Calculated properties

With r2SCAN+rVV10, we obtain for Br3 Pb3 Sb1 (P2_1/m, monoclinic) (remark: without LO-TO splitting) a highest zone-center phonon frequency of 132 cm-1.

Calculations on L12 Pt3Ag (Pm-3m) with DFT (r2SCAN) (remark: without LO-TO splitting) yield a highest zone-center phonon frequency of 198 cm-1.

Calculations on Ca3La2Ir3O14 (C2/m) with DFT (r2SCAN) (remark: has imaginary modes; without LO-TO splitting) yield a highest zone-center phonon frequency of 723 cm-1.

Calculations on Au1 Br3 Rb1 (C2/m, monoclinic) with r2SCAN+rVV10 (remark: without LO-TO splitting) yield a highest zone-center phonon frequency of 237 cm-1.

Calculations on MgB7 (magnesium heptaboride) (Imma, orthorhombic) with DFT (r2SCAN) (remark: without LO-TO splitting) yield a highest zone-center phonon frequency of 1035 cm-1.

Calculations on Mg1 Mn1 Se2 (R3m, rhombohedral) with r2SCAN+rVV10 (remark: without LO-TO splitting) yield a highest zone-center phonon frequency of 289 cm-1.

With DFT (r2SCAN), we obtain for Co1 Ga5 Lu1 (P4/mmm, tetragonal) (remark: without LO-TO splitting) a highest zone-center phonon frequency of 264 cm-1.

With DFT (r2SCAN), we obtain for pseudowollastonite-type BaGeO3 (C2/c) (remark: without LO-TO splitting) a highest zone-center phonon frequency of 869 cm-1.

With DFT (r2SCAN), we obtain for Pd9Si2 (Pnma) (remark: without LO-TO splitting) a highest zone-center phonon frequency of 395 cm-1.

Calculations on Ag2 S1 Se2 Sn1 (Cmc2_1, orthorhombic) with r2SCAN+rVV10 (remark: without LO-TO splitting) yield a highest zone-center phonon frequency of 304 cm-1.

With DFT (r2SCAN), we obtain for Cu2 O3 Si1 (Imm2, orthorhombic) (remark: has imaginary modes; without LO-TO splitting) a highest zone-center phonon frequency of 928 cm-1.

Calculations on La2 Mg1 O4 (Cmce, orthorhombic) with DFT (r2SCAN) (remark: without LO-TO splitting) yield a highest zone-center phonon frequency of 674 cm-1.

Calculations on Nb1 O7 V2 (Pa-3, cubic) with r2SCAN+U (remark: has imaginary modes; without LO-TO splitting) yield a highest zone-center phonon frequency of 927 cm-1.

With DFT (r2SCAN), we obtain for β-silicon triboride (remark: without LO-TO splitting) a highest zone-center phonon frequency of 1080 cm-1.

With r2SCAN+U, we obtain for CaMnF5 (C2/c) (remark: without LO-TO splitting) a highest zone-center phonon frequency of 632 cm-1.

With r2SCAN+U, we obtain for Ni(VO)2(PO4)2·4H2O (I4/m) (remark: without LO-TO splitting) a highest zone-center phonon frequency of 3525 cm-1.